First-principles data

compound, case, functional, remark, isotropic ¹⁷O hyperfine coupling [MHz], principal ¹⁷O hyperfine value (smallest in size) [MHz], principal ¹⁷O hyperfine value (middle in size) [MHz], principal ¹⁷O hyperfine value (largest in size) [MHz]
a-In–Ga–Zn–O with cation ratio In:Ga:Zn = 2:1:2, "O atom (neighbours Ga at 1.87 Å (which has 4 O), Ga at 1.89 Å (4 O), Zn at 1.94 Å (4 O); 2.47 Å from the defect) at an O vacancy (charge +1; the missing O was bonded to 1 In, 1 Ga and 1 Zn; nearest metals Ga at 1.7 Å, Zn at 1.9 Å, In at 2.1 Å, Zn at 3.3 Å and In at 3.4 Å)", r2SCAN, not checked against measurements; a learned potential made the glass; this form is never the stable one in HSE06, -66.0, -57.2, -57.3, -83.4